According to DFT-r2SCAN, Ni<sub>6</sub>SiY<sub>12</sub> in Im-3, cubic has a modulus of rigidity of 24.8 GPa, a Young's modulus of 65.6 GPa, a lateral contraction ratio ν of 0.32, a D<sub>calc</sub> of 5.34 g/cm^3, a bulk modulus of 60.7 GPa and an A<sub>U</sub> of 0.02.
According to DFT-r2SCAN, WPt4Cu3 in I4/mmm has a modulus of rigidity of 87.3 GPa, a Young's modulus of 232 GPa, a lateral contraction ratio ν of 0.33, a D<sub>calc</sub> of 17.1 g/cm^3, a bulk modulus of 228 GPa and an A<sub>U</sub> of 0.64.
According to DFT-r2SCAN, AsBaO<sub>6</sub>Rh in P312, trigonal has a modulus of rigidity of 43.5 GPa, a Young's modulus of 115 GPa, a lateral contraction ratio ν of 0.32, a D<sub>calc</sub> of 5.31 g/cm^3, a bulk modulus of 100 GPa and an A<sub>U</sub> of 1.4.
According to DFT-r2SCAN, Ca<sub>12</sub>Sr<sub>3</sub>Y in P4/mmm, tetragonal has a modulus of rigidity of 8.1 GPa, a Young's modulus of 21.0 GPa, a lateral contraction ratio ν of 0.30, a D<sub>calc</sub> of 1.93 g/cm^3, a bulk modulus of 17.3 GPa and an A<sub>U</sub> of 2.9.
At the DFT-r2SCAN level, TiCoP in Pnma shows a modulus of rigidity of 142 GPa, a Young's modulus of 352 GPa, a lateral contraction ratio ν of 0.24, a D<sub>calc</sub> of 6.36 g/cm^3, a bulk modulus of 226 GPa and an A<sub>U</sub> of 0.07.
According to DFT-r2SCAN, MnPd<sub>2</sub>Pt<sub>8</sub> in C2/m, monoclinic has a modulus of rigidity of 72.3 GPa, a Young's modulus of 197 GPa, a lateral contraction ratio ν of 0.36, a D<sub>calc</sub> of 18.3 g/cm^3, a bulk modulus of 237 GPa and an A<sub>U</sub> of 0.37.
According to DFT-r2SCAN, Rh4PdZn5 in P4/mmm has a modulus of rigidity of 80.3 GPa, a Young's modulus of 211 GPa, a lateral contraction ratio ν of 0.31, a D<sub>calc</sub> of 10.5 g/cm^3, a bulk modulus of 188 GPa and an A<sub>U</sub> of 0.63.
According to DFT-r2SCAN, lithium ditungstate (Li<sub>2</sub>W<sub>2</sub>O<sub>7</sub>) in P-1, triclinic has a modulus of rigidity of 29.8 GPa, a Young's modulus of 77.3 GPa, a lateral contraction ratio ν of 0.30, a D<sub>calc</sub> of 6.03 g/cm^3, a bulk modulus of 61.9 GPa and an A<sub>U</sub> of 1.6.
According to DFT-r2SCAN, CaCuSTe<sub>2</sub>Y in Cmcm, orthorhombic has a modulus of rigidity of 30.3 GPa, a Young's modulus of 76.2 GPa, a lateral contraction ratio ν of 0.26, a D<sub>calc</sub> of 5.26 g/cm^3, a bulk modulus of 52.5 GPa and an A<sub>U</sub> of 0.16.
According to DFT-r2SCAN, O<sub>6</sub>SbSmSr<sub>2</sub> in P2<sub>1</sub>/c, monoclinic has a modulus of rigidity of 71.6 GPa, a Young's modulus of 184 GPa, a lateral contraction ratio ν of 0.28, a D<sub>calc</sub> of 6.21 g/cm^3, a bulk modulus of 141 GPa and an A<sub>U</sub> of 0.24. In experiments on O6SbSmSr2 (tetragonal), the density is 6.26 g/cm³.
At the DFT-r2SCAN level, Cu<sub>2</sub>Ni<sub>3</sub> in R-3m, rhombohedral shows a modulus of rigidity of 81.2 GPa, a Young's modulus of 214 GPa, a lateral contraction ratio ν of 0.32, a D<sub>calc</sub> of 9.30 g/cm^3, a bulk modulus of 194 GPa and an A<sub>U</sub> of 1.2.
According to DFT-r2SCAN, InPd<sub>8</sub>Te<sub>2</sub> in C2/m, monoclinic has a modulus of rigidity of 30.9 GPa, a Young's modulus of 85.2 GPa, a lateral contraction ratio ν of 0.38, a D<sub>calc</sub> of 10.8 g/cm^3, a bulk modulus of 109 GPa and an A<sub>U</sub> of 1.2.
According to DFT-r2SCAN, Mn<sub>2</sub>RuSn in I-4m2, tetragonal has a modulus of rigidity of 71.4 GPa, a Young's modulus of 182 GPa, a lateral contraction ratio ν of 0.28, a D<sub>calc</sub> of 8.87 g/cm^3, a bulk modulus of 135 GPa and an A<sub>U</sub> of 0.71.
At the DFT-r2SCAN level, InLaZn<sub>2</sub> in Cmcm, orthorhombic shows a modulus of rigidity of 41.6 GPa, a Young's modulus of 103 GPa, a lateral contraction ratio ν of 0.24, a D<sub>calc</sub> of 7.18 g/cm^3, a bulk modulus of 64.8 GPa and an A<sub>U</sub> of 0.20.
According to r²SCAN+rVV10, Ba<sub>2</sub>Bi<sub>4</sub>Mg<sub>2</sub>Sc in C2/m, monoclinic has a modulus of rigidity of 21.2 GPa, a Young's modulus of 53.6 GPa, a lateral contraction ratio ν of 0.27, a D<sub>calc</sub> of 6.86 g/cm^3, a bulk modulus of 37.6 GPa and an A<sub>U</sub> of 0.96.
At the DFT-r2SCAN level, CuGa<sub>5</sub>Se<sub>8</sub> in P-42m, tetragonal shows a modulus of rigidity of 27.4 GPa, a Young's modulus of 68.4 GPa, a lateral contraction ratio ν of 0.25, a D<sub>calc</sub> of 5.18 g/cm^3, a bulk modulus of 45.4 GPa and an A<sub>U</sub> of 0.88.